Computed values

Task: estimate the r2SCAN meta-GGA result for a vacancy on the Ga sublattice at the As core of the vacancy-type Frank partial in GaAs (space group F-43m) (b = 1/3⟨111⟩, ξ = ⟨110⟩, SF plane (111), best core geometry from the search, supercell length 16.0 Å per defect along the line) (remark: not checked against measurements).
Answer: transition level above the bulk valence band (+1/-1, in the bulk) 0.19 eV, transition level above the bulk valence band (-1/-2, in the bulk) 0.30 eV and transition level above the bulk valence band (-2/-3, in the bulk) 0.53 eV

Task: estimate the r2SCAN meta-GGA result for Cu_i at the ⟨c⟩ screw threading dislocation core in ZnO (space group P63mc) (b = [0001], u = [0001], lowest-energy core of those found, linear defect density 1/(10.4 Å)) (remark: not checked against measurements).
Answer: transition level above the bulk valence band (+2/+1, at the core) 0.23 eV

Q: What does r2SCAN meta-GGA give for substitutional O on the As site at the Al-core 90° Shockley partial in AlAs (space group F-43m) (Burgers vector 1/6⟨112⟩, line along ⟨110⟩, glide plane (111), core structure: glide set, with the double-period reconstruction, one defect per 16.1 Å of line) (remark: not checked against measurements)?
A: The transition level above the bulk valence band (+1/0, in the bulk) is 1.14 eV and the transition level above the bulk valence band (0/-1, in the bulk) is 1.29 eV.

Task: estimate the r2SCAN meta-GGA result for P-site Ge in the core of the 90° P-core Shockley partial in InP (space group F-43m) (Burgers vector 1/6⟨112⟩, line along ⟨110⟩, glide plane (111), core structure: glide set, with the double-period reconstruction, one defect per 16.7 Å of line) (remark: not checked against measurements).
Answer: transition level above the bulk valence band (0/-1, in the bulk) 0.12 eV

Q: What does r2SCAN meta-GGA give for Al-site Au in the core of the 30° Al-core Shockley partial in AlSb (space group F-43m) (Burgers vector 1/6⟨112⟩, line along ⟨110⟩, glide plane (111), core structure: glide set, with its core atoms paired along the line, one defect per 17.5 Å of line) (remark: not checked against measurements)?
A: The transition level above the bulk valence band (+1/0, in the bulk) is 0.03 eV, the transition level above the bulk valence band (0/-1, in the bulk) is 0.32 eV and the transition level above the bulk valence band (-1/-2, in the bulk) is 0.65 eV.

Q: What does r2SCAN meta-GGA give for Pd_Si at the perfect screw dislocation in Si (space group Fd-3m) (Burgers vector 1/2⟨110⟩, line along ⟨110⟩, core structure: glide set, reconstructed with a double period, one defect per 15.4 Å of line) (remark: not checked against measurements)?
A: The transition level above the bulk valence band (+1/0, in the bulk) is 0.24 eV and the transition level above the bulk valence band (0/-1, in the bulk) is 0.66 eV.

Q: What does r2SCAN meta-GGA give for O on C's site at the Si core of the Lomer edge dislocation in SiC (space group F-43m) (Burgers vector 1/2⟨110⟩, line along ⟨110⟩, glide plane (001), core structure: 5/7 ring, one defect per 12.3 Å of line) (remark: not checked against measurements; the crystal between the cell's cores is strongly sheared)?
A: The transition level above the bulk valence band (+2/+1, at the core) is 1.16 eV, the transition level above the bulk valence band (+1/0, at the core) is 1.43 eV, the transition level above the bulk valence band (+2/+1, in the bulk) is 1.43 eV and the transition level above the bulk valence band (+1/0, in the bulk) is 1.69 eV.

Task: estimate the r2SCAN meta-GGA result for substitutional O on the Sb site at the Ga-core 90° Shockley partial in GaSb (space group F-43m) (Burgers vector 1/6⟨112⟩, line along ⟨110⟩, glide plane (111), core structure: glide set, with the double-period reconstruction, one defect per 17.3 Å of line) (remark: not checked against measurements; includes the potential of a charged line, which depends on the cell).
Answer: transition level above the bulk valence band (+1/-1, at the core) 0.21 eV